Computed values

orthorhombic MoSe8TiW2 (space group #25), Br dopant on a Se site (next to 1 Mo and 2 W), 1 out of 16 | GFN1-xTB (tight binding) | density of states within about 0.4 eV of the Fermi energy: 0.399 states/eV per atom
rhombohedral BiF6Ni (space group #148), Pb dopant on a Bi site, 1 out of 4 | DFT-r2SCAN (remark: doubtful) | density of states within about 0.4 eV of the Fermi energy: 0.194 states/eV per atom | degree of spin polarisation around E_F: 59.94 % | total spin moment m_s of the cell: 5 Bohr magnetons
CGaV2 MAX phase, Br dopant on a C site, 1 out of 8 | HISS | density of states within about 0.4 eV of the Fermi energy: 0.395 states/eV per atom
orthorhombic AsPd2Sc5 (space group #69), neutral antisite As on the Pd sublattice, 32-atom simulation cell | DFT-r2SCAN | density of states within about 0.4 eV of the Fermi energy: 0.864 states/eV per atom
monoclinic Mo4S10Ta (space group #8), neutral vacancy on the S sublattice (site 7 of 10), 30-atom simulation cell | rev-vdW-DF2 | density of states within about 0.4 eV of the Fermi energy: 0.222 states/eV per atom
hexagonal C2N2Nb3Ta (space group #187), neutral C self-interstitial, 32-atom simulation cell | DFT-PBEsol | density of states within about 0.4 eV of the Fermi energy: 0.314 states/eV per atom
triclinic SSe7Sn2Ti2 (space group #1) | mBEEF | density of states within about 0.4 eV of the Fermi energy: 0.312 states/eV per atom
monoclinic CoCu6Ni3 (space group #5) | DFT-PBEsol | density of states within about 0.4 eV of the Fermi energy: 0.840 states/eV per atom | degree of spin polarisation around E_F: -43.73 % | largest normal-mode wavenumber at the simulation cell's Brillouin-zone center: 289.6 cm⁻¹ | highest spin moment of any atom: 1.609 Bohr magnetons | mixing energy relative to Co2Cu3 and Ni2Cu3 in the Immm structure: 6.249 meV atom⁻¹
cubic BCu2Pd6 (space group #225) | HISS (remark: doubtful) | density of states within about 0.4 eV of the Fermi energy: 0.242 states/eV per atom
monoclinic Ge5Ni7PtSi3 (space group #6), Cu dopant on a Ni site (site 2 of 7), 1 out of 14 | optB88-vdW | density of states within about 0.4 eV of the Fermi energy: 0.324 states/eV per atom
tetragonal Al3GaSc12 (space group #123), neutral vacancy on the Al sublattice (site 2 of 2), 32-atom simulation cell | DFT-r2SCAN | density of states within about 0.4 eV of the Fermi energy: 1.429 states/eV per atom
trigonal Al2C6HfNb7 (space group #156) | DFT-PBEsol | density of states within about 0.4 eV of the Fermi energy: 0.243 states/eV per atom
YNi2Zn (space group Pmma), Pd substituting for Ni (11-fold site), 6.25% Pd | DFT-r2SCAN | density of states within about 0.4 eV of the Fermi energy: 0.665 states/eV per atom
monoclinic NbSe8Sn2Zr (space group #6) | BEEF-vdW | density of states within about 0.4 eV of the Fermi energy: 0.292 states/eV per atom
trigonal HfSe6Te2Zr3 (space group #156), Br dopant on a Se site (site 2 of 6), 1 out of 18 | rVV10 | density of states within about 0.4 eV of the Fermi energy: 0.287 states/eV per atom
rhombohedral GaSb (space group #166), neutral vacancy on the Sb sublattice, 28-atom simulation cell | DFT-PBEsol | density of states within about 0.4 eV of the Fermi energy: 0.185 states/eV per atom
tetragonal AgAuPdSc (space group #119), neutral antisite Au on the Sc sublattice, 32-atom simulation cell | DFT-PBEsol | density of states within about 0.4 eV of the Fermi energy: 0.399 states/eV per atom
tetragonal Al3RhRu2 (space group #123), neutral vacancy on the Ru sublattice, 24-atom simulation cell | DFT-PBEsol | density of states within about 0.4 eV of the Fermi energy: 0.508 states/eV per atom
Cr3Si-type Nb3Pt, Ru dopant on a Nb site, 1 out of 24 | DFT-PBEsol | density of states within about 0.4 eV of the Fermi energy: 1.043 states/eV per atom
Ta8Nb2C5 (space group P-1), neutral Ta vacancy (site 2 of 4), 30-atom cell | DFT-PBEsol | density of states within about 0.4 eV of the Fermi energy: 0.455 states/eV per atom
cubic Cr4TaW (space group #216), neutral vacancy on the Ta sublattice, 24-atom simulation cell | DFT-r2SCAN | density of states within about 0.4 eV of the Fermi energy: 0.852 states/eV per atom
tetragonal Bi3La7N2 (space group #139), neutral vacancy on the La sublattice (site 3 of 3), 24-atom simulation cell | HISS | density of states within about 0.4 eV of the Fermi energy: 0.544 states/eV per atom
tetragonal Ba2Ga3Pt4Sn (space group #115), neutral He interstitial defect, 30-atom simulation cell | r2SCAN+SOC | density of states within about 0.4 eV of the Fermi energy: 0.451 states/eV per atom
Ag2Cu2Al3 (space group R3m), neutral Al vacancy (next to 6 Al and 6 Cu), 28-atom cell | MS-PBEl | density of states within about 0.4 eV of the Fermi energy: 0.304 states/eV per atom